r²SCAN gives Al3Ga4N5P2 (Cm, no. 8) a lattice constant a of 24.46 Å, a lattice constant b of 3.344 Å and a lattice constant c of 4.624 Å. PBEsol+D3(BJ) gives a (100)-oriented AlInCu2Te4 surface (I-4, no. 82) (12.2 Å slab) a theoretical smallest direct gap of 1.141 eV.